First-principles data

compound; symmetry; method; remark; mixing energy relative to YScAlN₃ and InScAlN₃ in the Imm2 structure [meV/atom]
YInSc₂Al₂N₆; No. 5; HSEsol; doubtful: it includes the strain energy of another functional's geometry; -11.40